compound	space group	system	lab value	method	mean electron effective mass [electron masses]
8H-SiC	-	-4.5% uniaxial strain along [0001], other dimensions held	unstrained SiC (α, P63mc): electron mass = 0.6 m_e (averaged effective mass)	r²SCAN+D3(BJ)	0.38
ZnBi2Te4 (zinc bismuth telluride)	-	2D sheet	-	DFT-PBEsol	0.22
rhombohedral PbCdSe2 (lead cadmium selenide)	No. 166	-1.5% biaxial strain in the (0001) plane	-	DFT-r2SCAN	0.19
InAl3N4	P3m1	at 5 GPa	-	PBE+D3(BJ)	0.32